{"compound": "monoclinic HfO2", "space_group": "P21/c", "system": "Mo interstitial defect (Mo_i), charge +2, spin 1, about Ci symmetry, nucleus: Hf with 7 O at 2.03 to 2.25 Å, 3.3 Å from the atom with the most spin, mean of 2 alike", "method": "DFT-HSE06", "remark": "hardly checked against measurements for such a metal; the ground state is unsure; the isotropic part lacks core polarization", "isotropic ¹⁷⁷Hf hyperfine coupling a [MHz]": 2.11, "axial ¹⁷⁷Hf hyperfine coupling b (A∥ = a + 2b) [MHz]": 0.11}